{"formula": "orthorhombic AuCaSi", "sg": "Pmma", "xc": "GGA-PBEsol", "remark": "without LO-TO splitting", "highest-frequency Γ mode without LO–TO splitting [cm⁻¹]": 445}
{"formula": "monoclinic ZnPbBaO2Br2", "sg": "Cm", "xc": "GGA-PBEsol", "average electron effective mass [m₀]": 0.84}